| Formula | System | Method | Remark | Average ICOHP per intact O–In backbond prior to modification, for raised surface O coordinated to 1 added H [eV] | Average ICOHP of the intact O–In back bonds after modification for a lifted surface O atom bonded to 1 added H [eV] |
|---|---|---|---|---|---|
| HCl/In₂O₃(111) (bixbyite phase, coverage 6.8 nm⁻², clean starting surface) | 1.78 nm² cell | r²SCAN+rVV10 | a rebuilt layer, which a real surface needn't reach; from a provisional projection | -4.16 | -3.83 |